DFT (r2SCAN) run on CW (P-6m2), structure type WC, equal biaxial tensile strain parallel to (11-20), stress-free along the normal finished: bond distance r_W–C (bond with the largest elongation, ε_biaxial = 10%) = 2.449 Å